Simulation summary

Calculations on Y on La's site next to Y on La's site in hexagonal La2O3 (P-3m1) (charge -1, spin 1/2, about C1 symmetry, nucleus: La with 7 O at 2.34 to 2.93 Å, 3.79 Å from the atom with the most spin) with DD-PBE0 on HSE06 geometries (remark: the defect's images may have set the spin's place; the isotropic part lacks core polarization) yield an isotropic hyperfine constant a<sub>iso</sub> of ¹³⁹La of -2.32 MHz and an anisotropic ¹³⁹La hyperfine coupling constant b (A∥ = a + 2b) of 5.26 MHz.